Calculated properties

formula	space group	functional	DOS effective mass of electrons m$_{de}$ [m_0]	m*$_e$ along the lightest axis [m_0]	effective electron mass m$_n$* in the direction of largest mass [m_0]	CB to CB+1 separation ΔE at the CBM k-point [eV]	hole density-of-states effective mass [m_0]	m$_h$* along the lightest direction [m_0]
NaCaIBr$_2$	Cmcm, no. 63	r²SCAN+rVV10	1.18	0.42	1.91	0.23	2.48	0.37